Computed values

| crystal | system | method | remark | energy of HCl(g) → adsorbed Cl + ½ H₂(g), negative if exothermic [eV] |
|---|---|---|---|---|
| atomic Cl on the Mo/Si-terminated tetragonal MoSi2(110) surface | 1.9 Cl atoms/nm², most stable site | RPBE on rescaled rev-vdW-DF2 geometries | the same calculation in rev-vdW-DF2 missed its lab check on pure metals | -1.01 |